Calculated properties

* amorphous In-Ga-Zn-O (In:Ga:Zn = 2:3:1), In atom (bonded to 6 O at 2.08 to 2.30 Å), quenched sample no. 3, free of defects: DFT-r2SCAN (remark: such values missed their lab check, which had only other elements; a learned potential made the glass) ¹¹⁵In quadrupole coupling C_Q (eQV_zz/h) -162 MHz, asymmetry parameter of the nuclear quadrupole interaction 0.52
* non-crystalline In-Ga oxide of metal composition In:Ga = 2:1, In atom (bonded to 6 O; 3.15 Å from the defect) at interstitial H (charge +1; as a hydroxyl; nearest metals Ga at 2.6 Å, In at 2.7 Å, In at 2.8 Å, In at 2.8 Å and Ga at 3.1 Å): DFT-r2SCAN (remark: such values missed their lab check, which had only other elements; a learned potential made the glass) ¹¹⁵In quadrupole coupling C_Q (eQV_zz/h) 216 MHz, asymmetry parameter of the nuclear quadrupole interaction 0.76
* amorphous In-Ga-Zn-O (In:Ga:Zn = 3:2:1), In atom (bonded to 5 O; to 6 O without the defect; 2.81 Å from the defect) at an O vacancy holding two H (charge 0; as two H on metals; the missing O was bonded to 2 In, 1 Ga and 1 Zn; nearest metals Zn at 1.7 Å, Ga at 2.0 Å, In at 2.8 Å, In at 2.8 Å and In at 3.2 Å): DFT-r2SCAN (remark: such values missed their lab check, which had only other elements; a learned potential made the glass; includes a lasting rearrangement of the glass) ¹¹⁵In quadrupole coupling C_Q (eQV_zz/h) 258 MHz, asymmetry parameter of the nuclear quadrupole interaction 0.47
* InGaZnO4 (amorphous, low density, 4.75 g/cm³), In atom (bonded to 4 O and 1 H; to 5 O without the defect; 2.12 Å from the defect) at an O vacancy holding one H (charge +1; as H on metal; the missing O was bonded to 2 In and 1 Ga; nearest metals Ga at 1.7 Å, In at 2.2 Å, In at 2.3 Å, Ga at 3.0 Å and Zn at 3.1 Å): DFT-r2SCAN (remark: such values missed their lab check, which had only other elements; a learned potential made the glass) ¹¹⁵In quadrupole coupling C_Q (eQV_zz/h) 235 MHz, asymmetry parameter of the nuclear quadrupole interaction 0.69
* amorphous In-Ga-Zn-O (In:Ga:Zn = 10:1:1), In atom (bonded to 6 O; to 5 O without the defect; 2.69 Å from the defect) at interstitial H (charge -1; as a hydroxyl; nearest metals In at 2.5 Å, In at 2.6 Å, In at 2.7 Å, In at 2.7 Å and In at 3.0 Å): LAK on r2SCAN geometries (remark: such values missed their lab check, which had only other elements; a learned potential made the glass; it may ionize in a larger cell; metals trap two of the electrons, and in HSE06 such forms are almost never as stable as charge +1; includes a lasting rearrangement of the glass) ¹¹⁵In quadrupole coupling C_Q (eQV_zz/h) 230 MHz
* amorphous In-Ga-Zn-O (In:Ga:Zn = 5:1:3), In atom (bonded to 5 O; 3.78 Å from the defect) at an O vacancy with one H 3.7 Å away (charge +1; as H on metal; the missing O was bonded to 3 In and 1 Zn; the metals nearest to the vacant site are Zn at 1.6 Å, In at 2.1 Å, In at 2.6 Å, Zn at 3.0 Å and In at 3.0 Å): HSE06 on r2SCAN geometries (remark: such values missed their lab check, which had only other elements; a learned potential made the glass) ¹¹⁵In quadrupole coupling C_Q (eQV_zz/h) -231 MHz
* amorphous In-Ga-Zn oxide (In:Ga:Zn = 1:2:1), In atom (bonded to 6 O; 3.98 Å from the defect) at an O vacancy with one H 2.3 Å away (charge -1; as H on metal; the missing O was bonded to 1 In, 2 Ga and 1 Zn; the metals nearest to the vacant site are Ga at 1.6 Å, In at 1.7 Å, Ga at 2.5 Å, Zn at 2.6 Å and In at 3.7 Å): DFT-r2SCAN (remark: such values missed their lab check, which had only other elements; a learned potential made the glass; metals trap two of the electrons, and in HSE06 such forms are almost never as stable as charge +1; the sign means little, as η is near 1) ¹¹⁵In quadrupole coupling C_Q (eQV_zz/h) 285 MHz, asymmetry parameter of the nuclear quadrupole interaction 0.93
* non-crystalline In-Zn oxide of metal composition In:Zn = 2:1, In atom (neighbours O at 2.06, 2.07, 2.13, 2.17 and 2.30 Å; nearest metal In at 3.19 Å; 2.55 Å from the defect) at interstitial H (charge +1; as a hydroxyl; nearest metals In at 2.6 Å, In at 2.6 Å, In at 2.9 Å, In at 3.4 Å and In at 3.5 Å): LAK on r2SCAN geometries (remark: such values missed their lab check, which had only other elements; a learned potential made the glass) ¹¹⁵In quadrupole coupling C_Q (eQV_zz/h) 282 MHz, asymmetry parameter of the nuclear quadrupole interaction 0.66
* non-crystalline In-Ga oxide of metal composition In:Ga = 3:1, In atom (bonded to 6 O; 3.95 Å from the defect) at an O vacancy (charge 0; the missing O was bonded to 4 In; nearest metals In at 1.7 Å, In at 2.3 Å, In at 2.6 Å, In at 2.7 Å and Ga at 2.9 Å): HSE06 on r2SCAN geometries (remark: such values missed their lab check, which had only other elements; a learned potential made the glass; it may ionize in a larger cell) ¹¹⁵In quadrupole coupling C_Q (eQV_zz/h) 176 MHz
* amorphous In-Ga-Zn-O (In:Ga:Zn = 2:1:3), In atom (bonded to 5 O; to 6 O without the defect; 2.59 Å from the defect) at an O vacancy holding one H (charge +1; as H on metal; the missing O was bonded to 3 In and 1 Zn; nearest metals In at 2.0 Å, In at 2.1 Å, Zn at 2.5 Å, In at 2.6 Å and Zn at 3.2 Å): HSE06 on r2SCAN geometries (remark: such values missed their lab check, which had only other elements; a learned potential made the glass) ¹¹⁵In quadrupole coupling C_Q (eQV_zz/h) -282 MHz
* amorphous In-Ga-Zn-O (In:Ga:Zn = 3:1:1), In atom (bonded to 5 O; 3.66 Å from the defect) at an O vacancy with one H 3.4 Å away (charge -1; as H on metal; the missing O was bonded to 2 In, 1 Ga and 1 Zn; the metals nearest to the vacant site are In at 1.9 Å, In at 1.9 Å, In at 2.5 Å, Zn at 2.5 Å and Ga at 3.3 Å): DFT-r2SCAN (remark: such values missed their lab check, which had only other elements; a learned potential made the glass; metals trap two of the electrons, and in HSE06 such forms are almost never as stable as charge +1) ¹¹⁵In quadrupole coupling C_Q (eQV_zz/h) 317 MHz, asymmetry parameter of the nuclear quadrupole interaction 0.39
* amorphous In-Ga-Zn-O (In:Ga:Zn = 4:1:1), In atom (bonded to 5 O; 3.82 Å from the defect) at an O vacancy holding one H (charge -1; as H on metal; the missing O was bonded to 3 In; nearest metals In at 2.0 Å, In at 2.1 Å, In at 2.3 Å, In at 3.1 Å and In at 3.3 Å): DFT-r2SCAN (remark: such values missed their lab check, which had only other elements; a learned potential made the glass; metals trap two of the electrons, and in HSE06 such forms are almost never as stable as charge +1; includes a lasting rearrangement of the glass) ¹¹⁵In quadrupole coupling C_Q (eQV_zz/h) 338 MHz, asymmetry parameter of the nuclear quadrupole interaction 0.53